Calculated properties

With HISS, we obtain for CoPd₂PtTe₆ in R3̄, No. 148 a near-Fermi-level density of states (DOS, window half-width ≈ 0.2 eV) of 0.309 states/eV per atom.

Calculations on CdSn₄Se₅ in I4/mmm, No. 139 with optPBE-vdW yield a ΔE_f of -0.5 eV atom⁻¹.

With PBEsol, we obtain for LaIr2 in Fd-3m a B_0 of 195 GPa.

Calculations on Zr₃TiSe₈ in P4̄3m, No. 215 with PBEsol yield a ΔE_f of -1.0 eV atom⁻¹.

With HSE12s, we obtain for Pb₃MoO₆ in C2/m, No. 12 ((001)-plane biaxial strain: -1%) an absorption edge at α = 10 μm⁻¹ of 3.114 eV, an optical reflectivity at a wavelength of 589 nm of 22.75 %, an index of refraction at 589 nm of 2.824, an imaginary refractive index (589 nm) of 0.000, an index of refraction at 193 nm of 2.038 and an imaginary refractive index (193 nm) of 1.464.

Calculations on Mg₄Pt₂GaSn in P6̄m2, No. 187 (uniaxial [11̄00] strain of +1%) with PBEsol yield a near-Fermi-level density of states (DOS, window half-width ≈ 0.2 eV) of 0.186 states/eV per atom, a strain energy of 0.522 meV per atom and a uniaxial stress σ (positive in tension) of 0.969 GPa.

Calculations on LaNiO₂ in P4/mmm, No. 123 with vdW-DF-cx yield a magnetization M of 0.0 μB/atom.

Calculations on In₄AlP₅ in I4̄m2, No. 119 with GFN1-xTB (tight binding) yield a VRH shear modulus G of 26.72 GPa, a VRH-averaged elastic modulus E of 71.04 GPa, an elastic tensor component C11 of 111.1 GPa, an elastic tensor component C12 of 41.75 GPa, an elastic tensor component C13 of 57.42 GPa and an elastic tensor component C33 of 88.78 GPa.

With WC, we obtain for Cd₂Mg₄S₅Se in P3m1, No. 156 a computed minimum vertical band gap of 1.364 eV.

Calculations on CsNaTa2O6 in Amm2 with PBEsol (remark: doubtful) yield a directionally averaged hole effective mass (harmonic mean) of 1.708 m_0.

With SevenNet-0 (machine-learned potential), we obtain for CdGd3O in R-3m a VRH shear modulus G of 26.71 GPa, a VRH-averaged elastic modulus E of 70.62 GPa, an elastic tensor component C11 of 100.0 GPa, an elastic tensor component C12 of 46.89 GPa, an elastic tensor component C13 of 51.21 GPa and an elastic tensor component C33 of 95.45 GPa.

Calculations on AuPbTeF in P4/nmm, No. 129 with r2SCAN yield an elastic tensor component C13 of 51.04 GPa, an elastic tensor component C33 of 70.38 GPa, an elastic tensor component C44 of 22.03 GPa, a Poisson's ratio (Voigt–Reuss–Hill average) of 0.352, a longitudinal sound speed in the polycrystalline material of 2.951 km/s and a shear sound speed (polycrystalline) of 1.411 km/s.

With r2SCAN, we obtain for Cs2Ba2AsSb in P4mm a CBM effective mass of 0.30 m_0.

With PBEsol, we obtain for Ga₂Al₃InN₆ in P1, No. 1 an a-axis lattice constant of 5.525 angstrom, a b-axis lattice constant of 5.528 angstrom, a unit-cell parameter c of 5.533 angstrom, a mass density of 5.040 g/cc and a mean NN distance of 1.917 angstrom.

Calculations on InTe₂ in P3̄m1, No. 164 with LDA yield a near-Fermi-level density of states (DOS, window half-width ≈ 0.2 eV) of 0.619 states/eV per atom and an average v_F of 7.324 10⁵ m/s.

With HSE06, we obtain for Rb₂K₂ZnP₂ in R3̄m, No. 166 (uniaxial [11̄00] strain of +3.6%) a mean atomic volume of 37 Å³ per atom.